DFT results

crystal & symmetry & system & method & remark & result & lab value \\
\hline
AlB2N3 & Fmm2 & - & r2SCAN+rVV10 & - & hole mass (harmonic mean over directions) 1.101 m_e & - \\
wurtzite ZnSe & P6$_3$mc, hexagonal & -0.75% (0001) biaxial strain & GGA-PBE & - & hole mass (harmonic mean over directions) 0.268 m_e; energy relative to the unstrained cell 0.847 meV/atom; mean in-plane stress, positive in tension -0.716 GPa & unstrained ZnSe (F-43m): hole mass = 0.6 m_e (density-of-states) \\
orthorhombic Hf$_3$SiO$_8$ & Fmm2, orthorhombic & in the Hf$_3$TiO$_8$ lattice & GGA-PBEsol & - & hole mass (harmonic mean over directions) 2.093 m_e & - \\
orthorhombic Sn$_2$GeSiO$_8$ & Cmmm, orthorhombic & uniaxially strained by +1.5% along [010], zero transverse strain & GGA-PBEsol & doubtful: the differences between the cells may be largely numerical noise or rounding & hole mass (harmonic mean over directions) 1.416 m_e & - \\
monoclinic bismuth niobium bromide (BiNbBr$_8$) & C2/m, monoclinic & - & LDA & doubtful & hole mass (harmonic mean over directions) 0.561 m_e & - \\
α-AlAsO$_4$ & - & in the AlPO$_4$ lattice & GGA-PBEsol & doubtful & hole mass (harmonic mean over directions) 4.042 m_e & - \\
tetragonal GeCS$_4$ & I$\bar{4}$, tetragonal & - & GGA-PBEsol & - & hole mass (harmonic mean over directions) 0.461 m_e; shear modulus (Hill average) 25.09 GPa; Young's modulus (Hill average) 60.78 GPa; elastic constant C11 66.41 GPa; elastic constant C12 2.53 GPa & - \\
tetragonal lithium gallium oxide (LiGaO$_2$) & I4$_1$/amd, tetragonal & - & TPSS & - & hole mass (harmonic mean over directions) 1.442 m_e & - \\
LuNaSSe & I41md & +1.5% uniaxial strain along [110] & GGA-PBEsol & - & hole mass (harmonic mean over directions) 0.415 m_e & - \\
Sc2O3 & Pbcn & on the lattice of Y2O3 & GGA-PBE & - & hole mass (harmonic mean over directions) 1.531 m_e & - \\
tetragonal indium gallium phosphide (InGa$_2$P$_3$) & I$\bar{4}$m2, tetragonal & - & GLLB-SC & - & hole mass (harmonic mean over directions) 0.229 m_e & - \\
tetragonal sodium scandium oxide (NaScO$_2$) & I4$_1$/amd, tetragonal & - & LDA (VWN) & - & hole mass (harmonic mean over directions) 1.317 m_e & - \\
orthorhombic iron titanium oxide (Fe$_2$TiO$_5$) & Cmc2$_1$, orthorhombic & uniaxially strained by +3% along [100], zero transverse strain & GGA-PBE & - & hole mass (harmonic mean over directions) 1.507 m_e; largest spin moment on one atom 3.887 μB; uniaxial stress, positive in tension 6.928 GPa & - \\
triclinic Re$_2$Se$_4$Cl$_5$ & P1, triclinic & - & TASK & doubtful & hole mass (harmonic mean over directions) 4.414 m_e & - \\
monoclinic SnGe$_6$Si$_3$ & Cm, monoclinic & - & r2SCAN+rVV10 & - & hole mass (harmonic mean over directions) 0.111 m_e & - \\
orthorhombic BiSeBr & Pnma, orthorhombic & in the BiSeI lattice & GGA-PBE & - & hole mass (harmonic mean over directions) 1.228 m_e & - \\